Simulation summary

| Crystal | Symmetry | Method | Enthalpy of formation [eV per atom] | measured |
|---|---|---|---|---|
| Ho2Pt3Al9 | Cmcm | DFT-r2SCAN | -0.91 | - |
| A15 Mo3Si | - | DFT-r2SCAN | -0.33 | formation enthalpy = -125.2 kJ/mol (single crystal, 298 K) |
| Ta4CO | P-3m1 | DFT-r2SCAN | -0.86 | - |
| Cd3TeS2 | Fdd2 | r2SCAN+rVV10 | -0.67 | - |